trigonal Zr5Te6 (space group P-3m1, #164), point defect La_{Zr} (site 1 of 4), 1 out of 15 | HSE06 | substitutional energy: -0.4 eV
tetragonal MnAu2Al (space group P4/mmm, #123), point defect Ni_{Mn}, 1 out of 8 | r²SCAN (remark: not the ground state) | substitutional energy: 0.6 eV
tetragonal BaMgAu2Ga (space group I-4m2, #119), point defect Cd_{Au}, 1 out of 10 | AM05 (remark: doubtful: it includes the strain energy of another functional's geometry) | substitutional energy: 0.9 eV
orthorhombic Sc2Ni5Cu5 (space group Pmmm, #47), point defect La_{Sc} (next to 10 Cu and 8 Ni), 1 out of 4 | r²SCAN | substitutional energy: -0.1 eV
cubic Ca6Sn2O (space group Fm-3m, #225), point defect Mn_{Sn}, 1 out of 8 | LDA (remark: doubtful: it includes the strain energy of another functional's geometry) | substitutional energy: 4.6 eV
In2Al3PAs4 (space group P1), Te substituting for P, 1 in 4 | GGA-PBEsol | substitutional energy: 1.1 eV
rhombohedral InGaZnO4 (indium gallium zinc oxide) (space group R3m, #160), point defect Bi_{In}, 1 out of 4 | LDA (remark: doubtful: it includes the strain energy of another functional's geometry) | substitutional energy: 1.7 eV
Nb (space group Im-3m), Pt substituting for Nb, 1 in 32 | SevenNet-l3i5 (machine-learned potential) | substitutional energy: -1.4 eV
tetragonal SrCu2O2 (space group I41/amd, #141), point defect Ag_{Cu}, 1 out of 12 | HSE06 | substitutional energy: 0.8 eV
cubic LiCu3MnSe4 (space group P-43m, #215), point defect Fe_{Mn}, 1 out of 4 | r²SCAN | substitutional energy: 0.6 eV
orthorhombic In4GaAlSb6 (space group Pmm2, #25), point defect Pb_{In} (site 2 of 4), 1 out of 8 | r²SCAN | substitutional energy: 0.3 eV
tetragonal In3Ga2AlSb6 (space group P-4m2, #115), point defect Sn_{Ga}, 1 out of 4 | MACE-MPA-0+D3(BJ) (machine-learned potential) | substitutional energy: 0.5 eV
ScOBr (scandium oxide bromide), point defect Zr_{Sc} in a sheet, 1 out of 8 | GGA-PBEsol (remark: doubtful) | substitutional energy: 2.1 eV
Sn2S3Se (space group C2), Te substituting for S (site 2 of 2), 1 in 18 | r²SCAN | substitutional energy: 0.5 eV
Cu2CdSnS4 (space group Pmn21), P substituting for S (site 1 of 3), 1 in 16 | SG4 (remark: doubtful: it includes the strain energy of another functional's geometry) | substitutional energy: 1.2 eV
tetragonal germanium(IV) oxide, point defect Pd_{Ge}, 1 out of 16 | r²SCAN | substitutional energy: 4.3 eV